Calculated properties

In experiments on KTa0.5Nb0.5O3 (alloy), the band gap is 3.6 eV.
Task: estimate the LAK result for ordered KTa0.5Nb0.5O3 (space group Amm2).
Answer: calculated VBM–CBM gap 2.40 eV

Q: What does r2SCAN give for TaO4 (space group P4/mcc)?
A: The formation energy is -1.22 eV/atom.